With TPSS, we obtain for C54 TiSi2 (Fddd) a D(E) averaged from about 0.2 eV below to about 0.2 eV above E_F of 0.359 states/eV per atom. With PBE, we obtain for TiPt6Si2 (P-6) ((0001) biaxial strain, ε = -3%) a D(E) averaged from about 0.2 eV below to about 0.2 eV above E_F of 0.233 states/eV per atom, an E(ε) − E(0) of 15.32 meV/atom and an average in-plane stress (σ_xx + σ_yy)/2 (tensile > 0) of -5.512 GPa. With PBEsol, we obtain for TiZrPb2O6 (Pmm2) (-2.25% biaxial strain in (001), no Poisson relaxation) (remark: doubtful) a hole effective mass (harmonic mean over directions) of 0.463 m0. With HSE06@PBE, we obtain for an isolated sheet of NbAlAs2Br2 (biaxial in-plane strain ε = -1.6%) (remark: doubtful) an ionisation energy of 5.31 eV. Calculations on Zn2Hg3Cd3Se8 (Cmm2) with LDA (remark: doubtful: the gap is so narrow that the bands may be crossed or inverted) yield a calculated lowest direct bandgap of 0.093 eV. Calculations on Ru2CaBaO6 (I-42m) with PBEsol (remark: doubtful: it includes the strain energy of another functional's geometry) yield a formation enthalpy of -1.94 eV/atom. Calculations on ZrAl2BaO6 (Imm2) with LDA yield a calculated lowest direct bandgap of 3.220 eV. Calculations on MnS (P63/mmc) ([11-20] axis strained uniaxially by -1.6%) with SCAN yield a maximum local spin moment of 4.206 Bohr magnetons. Experimentally, unstrained MnS (α, Fm-3m) has an ordered moment of 5 μB (for Mn, 4.2 K). Calculations on TaNbN2 (P-6m2) (+3.6% shear strain between [1-100] and [0001]) with PBEsol yield a D(E) averaged from about 0.2 eV below to about 0.2 eV above E_F of 0.195 states/eV per atom, an average v_F of 4.557 10⁵ m/s, an E(ε) − E(0) of 9.286 meV/atom and a shear stress σ_s of 7.912 GPa. With PBE, we obtain for TiSeS (Imma) a D(E) averaged from about 0.4 eV below to about 0.4 eV above E_F of 0.257 states/eV per atom. Calculations on Mg2CdZnO4 (Pm) with PBEsol (remark: doubtful) yield a mean high-frequency relative permittivity of 4.179 and a static refractive index n(0) averaged over directions of 2.044. With PET-OMat-S (machine-learned potential), we obtain for Ti3SrBa2O9 (Cmm2) ((010) biaxial strain, ε = -1.2%) a volume of 12.9 A^3/atom.